HSE06 run on CuSnF6 [I4/m] finished: net magnetic moment μ = 0.12 μB per atom
PBEsol run on K2Al2S3Te [C2], on the lattice of Ag2Al2S3Te finished: direction-averaged hole mass mh (harmonic mean) = 0.779 mₑ
PET-OMAD-S (machine-learned potential) run on Y4SnGeSe2 [P2/m] finished: bulk modulus K = 67 GPa
HSEsol run on CuSnO2 [Imma] (remark: not the ground state) finished: maximum local spin moment = 0.708 μB
r2SCAN run on Sc4CoCu3 [P4/mmm] (remark: without LO-TO splitting) finished: highest optical phonon frequency at Γ = 275 1/cm
BEEF-vdW run on Mn2Ru3Zn [P-3m1] finished: enthalpy of formation = -0.01 eV atom⁻¹
OFR2 run on Sc2OsAu [P4/mmm] finished: DOS near EF (about ±0.2 eV) = 0.457 states/eV per atom, ⟨vF⟩ = 5.855 10⁵ m/s
RS-DDH run on LaYO3 [P-6m2], -1.6% (0001) biaxial strain finished: theoretical Eg (direct) = 4.416 eV
r2SCAN run on LiCu2TaSeS3 [C2] finished: enthalpy of formation = -0.91 eV atom⁻¹
r2SCAN run on InBSb2 [P3m1] finished: V/N = 25.1 Å3/atom
r2SCAN run on LaAuO2 [Pnnm], +0.5% (010) biaxial strain (remark: doubtful) finished: direction-averaged hole mass mh (harmonic mean) = 1.042 mₑ
MS0 run on Bi2Te3 [Fdd2] finished: theoretical band gap = 0.27 eV [measured: Bi2Te3 (tetradymite-type, R-3m): band gap = 0.13 eV (300 K)]
r²SCAN+D3(BJ) run on HfV2SnS8 [P2/m], AFM, alternating (001) planes finished: V/N = 20.2 Å3/atom
LDA run on Sn4Ge2Se3Te3 [P2/m], -1% (001) biaxial strain finished: energy relative to the unstrained structure = 1.442 meV/atom, average in-plane stress (tensile positive) = -0.888 GPa
PBEsol+DMFT run on Ti4FeAu [P4/mmm] finished: highest long-lived on-site d-electron moment in the paramagnetic (PM) phase = 0.163 μB, maximum instantaneous local moment of a d shell = 1.674 μB, effective mass enhancement = 1.208
LDA run on Mg7ZnO8 [R-3m] (remark: doubtful: it includes the strain energy of another functional's geometry) finished: enthalpy of formation = -2.98 eV atom⁻¹